| crystal | symmetry | case | method | remark | result |
|---|---|---|---|---|---|
| MoPtGa | Cmmm | - | optB88-vdW | - | density of states within about 0.2 eV of the Fermi level 0.591 states/eV per atom |
| Ag4Au5Zn | P2/m | +0.5% uniaxial strain along [100] | DFT-r2SCAN | - | density of states within about 0.2 eV of the Fermi level 0.262 states/eV per atom |
| Mn3Co3Ni2 | Immm | +3% biaxial strain in the (100) plane | DFT-HSE06 | - | density of states within about 0.2 eV of the Fermi level 0.467 states/eV per atom; spin polarisation near the Fermi level -50.07 %; largest spin moment on one atom 3.600 μB |
| Ag2Te2Se | C2/m | -3% biaxial strain in the (001) plane | M11-L | - | density of states within about 0.2 eV of the Fermi level 0.568 states/eV per atom |
| CdTi$_2$C | R-3m | - | MS0 | - | density of states within about 0.2 eV of the Fermi level 0.481 states/eV per atom; mean Fermi velocity 3.705 10⁵ m/s |
| La$_2$Ni$_4$Sb$_2$CN | C2/m | +1.5% strain along the [010] axis, no transverse cell relaxation | DFT-HSE06 | - | density of states within about 0.2 eV of the Fermi level 0.391 states/eV per atom; energy relative to the unstrained cell 2.214 meV/atom; uniaxial stress, positive in tension 2.841 GPa |
| Ge$_3$S$_4$Te$_2$ | P3m1 | +1% biaxial strain parallel to (0001), zero out-of-plane strain | r²SCAN-L | - | density of states within about 0.2 eV of the Fermi level 0.530 states/eV per atom |
| BaAg2Si | R3m | on the lattice of BaCu2Si | DFT-PBEsol | - | density of states within about 0.2 eV of the Fermi level 0.570 states/eV per atom; mean Fermi velocity 4.945 10⁵ m/s |
| tetragonal Mo$_2$B | I4/mcm | - | vdW-DF-cx | - | density of states within about 0.2 eV of the Fermi level 0.713 states/eV per atom |
| LaRuFeSi$_2$ | I-4m2 | - | DFT-r2SCAN | - | density of states within about 0.2 eV of the Fermi level 0.502 states/eV per atom; shear modulus (Hill average) 75.77 GPa; Young's modulus (Hill average) 187.5 GPa; elastic constant C11 245.2 GPa; elastic constant C12 108.8 GPa; elastic constant C13 67.99 GPa |
| ZrMnGe | P-62m | FM configuration | DFT-r2SCAN | - | density of states within about 0.2 eV of the Fermi level 0.373 states/eV per atom; spin polarisation near the Fermi level -4.31 %; largest spin moment on one atom 3.448 μB |
| NiAs-type PtSn | - | +2.25% biaxial strain parallel to (11-20), zero out-of-plane strain | BEEF-vdW | - | density of states within about 0.2 eV of the Fermi level 0.470 states/eV per atom; mean Fermi velocity 7.999 10⁵ m/s; energy relative to the unstrained cell 16.54 meV/atom; mean in-plane stress, positive in tension 5.189 GPa |
| Zr2CuAl | P4/mmm | - | DFT-r2SCAN | - | density of states within about 0.2 eV of the Fermi level 0.572 states/eV per atom; mean Fermi velocity 3.904 10⁵ m/s; shear modulus (Hill average) 47.67 GPa; Young's modulus (Hill average) 125.6 GPa; elastic constant C11 152.5 GPa; elastic constant C12 82.36 GPa |
| Ru$_2$IrO$_6$ | P-3m1 | +1.6% biaxial strain parallel to (0001), zero out-of-plane strain | DFT-PBEsol | - | density of states within about 0.2 eV of the Fermi level 0.356 states/eV per atom; energy relative to the unstrained cell 9.896 meV/atom; mean in-plane stress, positive in tension 10.35 GPa |
| VFe$_2$S$_4$ | Cm | - | BEEF-vdW | doubtful: the cells may be in different spin or electronic states, so their differences needn't come from the stated change | density of states within about 0.2 eV of the Fermi level 0.643 states/eV per atom |
| LaBi$_2$ | Cmmm | - | DFT-r2SCAN | - | density of states within about 0.2 eV of the Fermi level 0.467 states/eV per atom |
| NbRuIrCu | Pmmm | +2.4% biaxial strain in the (001) plane | DFT-r2SCAN | - | density of states within about 0.2 eV of the Fermi level 0.893 states/eV per atom; mean Fermi velocity 3.022 10⁵ m/s; energy relative to the unstrained cell 16.72 meV/atom; mean in-plane stress, positive in tension 7.901 GPa |
| VCo | Pm-3m | +1.5% [111] uniaxial strain | DFT-r2SCAN | - | density of states within about 0.2 eV of the Fermi level 0.517 states/eV per atom; mean Fermi velocity 3.069 10⁵ m/s; spin polarisation near the Fermi level 68.99 %; largest spin moment on one atom 1.556 μB; orbital moment of the most magnetic element 0.041 μB; energy relative to the unstrained cell 2.428 meV/atom |
| CuZnGa2 | Cmcm | -1% biaxial strain in the (010) plane | DFT-PBEsol | - | density of states within about 0.2 eV of the Fermi level 0.260 states/eV per atom; energy relative to the unstrained cell 1.774 meV/atom; mean in-plane stress, positive in tension -1.614 GPa |
| Ir$_5$CoAl$_4$ | P4/mmm | under an applied pressure of 20 GPa | DFT-r2SCAN | - | density of states within about 0.2 eV of the Fermi level 0.298 states/eV per atom; spin polarisation near the Fermi level -42.90 %; largest spin moment on one atom 2.129 μB |
| TaW3C2N2 | Cm | +1.6% uniaxial strain along [001] | optB88-vdW | - | density of states within about 0.2 eV of the Fermi level 0.234 states/eV per atom |
| RhCo$_3$ | P-6m2 | +1% strain along the [0001] axis, no transverse cell relaxation | DFT (LDA) | - | density of states within about 0.2 eV of the Fermi level 1.288 states/eV per atom; mean Fermi velocity 2.633 10⁵ m/s; spin polarisation near the Fermi level -8.01 %; largest spin moment on one atom 1.662 μB |
| ZrPd$_4$Au$_4$ | I4/mmm | - | DFT-r2SCAN | - | density of states within about 0.2 eV of the Fermi level 0.247 states/eV per atom |
| PdCuSn4 | P4/mmm | +1.5% uniaxial strain along [001] | DFT-r2SCAN | - | density of states within about 0.2 eV of the Fermi level 0.319 states/eV per atom; energy relative to the unstrained cell 0.920 meV/atom; uniaxial stress, positive in tension 0.935 GPa |